Computed values

r²SCAN+D3(BJ) run on PtInF6 in C2/m, Ge substituting for In, 1 in 4 finished: substitution energy = 0.61 eV
r2SCAN run on Fe6AlGaSi4 in P6/mmm finished: net moment = 0.81 μB per atom
HSE06 run on Y4SnTe4 in C2/m, Cd substituting for Y (next to 1 Sn and 5 Te), 12.5% Cd finished: density of states within about 0.4 eV of the Fermi level = 0.161 states/eV per atom
r2SCAN run on indium germanate in Fd-3m, Re atom occupying a Ge lattice site, 1 in 8 (remark: doubtful) finished: calculated widest gap near the Fermi level = 0.952 eV [expt.: undoped In2Ge2O7 (C2/m): band gap 4.43 eV]